Computed values

- Ge3STe2 [Cm, No. 8], neutral S on the Ge site (site 3 of 3), pure-element reservoirs, 24-atom supercell: PBE (remark: doubtful: it includes the strain energy of another functional's geometry) E_f 1.42 eV
- HfNbCN [P-6m2, No. 187], neutral missing Hf atom, pure-element reservoirs, 32-atom supercell: PBEsol E_f 5.37 eV
- ordered Ni3Ge0.5Si0.5 [P4/mmm, No. 123], neutral missing Ge atom, pure-element reservoirs, 32-atom supercell: PET-OMat-S (machine-learned potential) E_f 2.88 eV
- TaNbO5 [Pm], neutral O vacancy (next to 2 Ta), under +1% of biaxial strain in the (001) plane (on the ordered crystal's own axes), 28-atom cell, from the pure elements: PBEsol E_f 5.33 eV
- ScInGa2O6 [P-3m1, No. 164], neutral missing O atom (next to 1 Ga and 3 Sc), pure-element reservoirs, 30-atom supercell: PBEsol E_f 5.37 eV
- ordered Sn0.125Si0.375Ge0.5 [Cm, No. 8], neutral Si on the Ge site (site 2 of 4), pure-element reservoirs, 32-atom supercell: PBE (remark: doubtful) E_f 0.03 eV
- 4H-SnS2, neutral missing S atom (site 1 of 2), 24-site supercell, μ_S at the S-rich limit: SevenNet-l3i5+D3(BJ) (machine-learned potential) E_f 1.74 eV
- chalcopyrite CuGaSe2 [I-42d], neutral Cu-on-Se antisite, 32-atom cell, from the pure elements: PBE E_f 2.79 eV
- Ga3Al2As2Sb3 [Cm], neutral Ga-on-Al antisite, 30-atom cell, from the pure elements: SevenNet-l3i5 (machine-learned potential) E_f 0.13 eV
- Si2SnGe [Pmm2], neutral H interstitial, 24-atom cell, from the pure elements: PBEsol E_f 0.88 eV
- TiNiCu [I4mm, No. 107], neutral missing Ni atom, pure-element reservoirs, 27-atom supercell: PET-OMat-S (machine-learned potential) E_f 1.90 eV
- Cu4NH [P-42m, No. 111], neutral missing H atom, in-plane strain: +1.2% biaxial, plane: (001), cell size: 24 atoms, μi = μi(pure element): vdW-DF2 (remark: doubtful: it relaxed to a cell whose proportions differ from the given one's by over 8%) E_f 0.08 eV
- B-Nb2O5 [C2/c], neutral O vacancy (next to 2 Nb), 28-atom cell, O-rich: PBE E_f 5.75 eV
- HfGe2Si3N8 [C2, No. 5], neutral missing Si atom (site 1 of 2), pure-element reservoirs, 28-atom supercell: PBEsol E_f 6.10 eV
- PtNiCuAl2 [P3m1, No. 156], neutral missing Cu atom, pure-element reservoirs, 30-atom supercell: SevenNet-l3i5 (machine-learned potential) E_f 0.94 eV
- Hf2CN [P4/mmm, No. 123], neutral missing Hf atom (next to 4 C and 2 N), pure-element reservoirs, 32-atom supercell: PET-OMat-S (machine-learned potential) E_f 5.38 eV
- CeZrO2S2 [R3m, No. 160], neutral missing S atom (next to 3 Ce), pure-element reservoirs, 24-atom supercell: PBE+D3(BJ) E_f 2.25 eV
- A7 Sb, neutral B interstitial, pure-element reservoirs, 32-atom supercell: r2SCAN (remark: doubtful: it includes the strain energy of another functional's geometry) E_f 3.01 eV
- gamma-LiBO2, neutral missing O atom, pure-element reservoirs, 32-atom supercell: PBEsol E_f 6.89 eV
- chalcopyrite CuGaS2, neutral missing Cu atom, pure-element reservoirs, 32-atom supercell: PET-OMat-S (machine-learned potential) E_f 0.44 eV
- Tl3AsSe3 [R3m, No. 160], neutral As self-interstitial, pure-element reservoirs, 28-atom supercell: r2SCAN E_f 1.36 eV
- GeSi2N4 [Pm, No. 6], neutral missing N atom (site 2 of 8), pure-element reservoirs, 28-atom supercell: LDA E_f 5.61 eV
- AuGaO2 [P63/mmc], neutral Ga-on-Au antisite, 32-atom cell, from the pure elements: PET-OMat-S (machine-learned potential) E_f -0.97 eV
- In5Bi [R-3m, No. 166], neutral missing In atom (10-fold site), 24-site supercell, μ_Bi at the Bi-rich limit: vdW-DF-cx (remark: doubtful: it includes the strain energy of another functional's geometry) E_f 0.78 eV
- Li2TaNbO6 [R3, No. 146], neutral missing Li atom (site 1 of 2), pure-element reservoirs, 40-atom supercell: PBE (remark: doubtful: it includes the strain energy of another functional's geometry) E_f 5.08 eV
- ScCu3In2O6 [C2/m, No. 12], neutral missing Cu atom (site 1 of 2), pure-element reservoirs, 36-atom supercell: MACE-MPA-0 (machine-learned potential) E_f 0.74 eV
- Co3NiSi8 [Pmmm, No. 47], neutral missing Co atom (site 2 of 2), pure-element reservoirs, 24-atom supercell: revPBE (remark: doubtful: it includes the strain energy of another functional's geometry) E_f 2.29 eV
- CoNiCu4 [R-3m, No. 166], neutral Ni on the Co site, pure-element reservoirs, 24-atom supercell: PET-OMat-S (machine-learned potential) E_f -0.66 eV
- AlPO4 [I-4, No. 82], neutral Al on the P site, in-plane strain: -1% biaxial, plane: (001), cell size: 30 atoms, μi = μi(pure element): MACE-MPA-0 (machine-learned potential) E_f 4.39 eV
- ZnHgSeTe [R3m, No. 160], neutral Hg self-interstitial, pure-element reservoirs, 28-atom supercell: revPBE+D3(BJ) (remark: doubtful: it includes the strain energy of another functional's geometry) E_f 1.26 eV
- WN [P63/mmc, No. 194], neutral missing N atom, 32-site supercell, μ_N at the N-rich limit: PBEsol E_f 1.44 eV
- Zr4GeSb7 [Pm, No. 6], neutral missing Sb atom (site 2 of 7), pure-element reservoirs, 24-atom supercell: PBEsol E_f 2.67 eV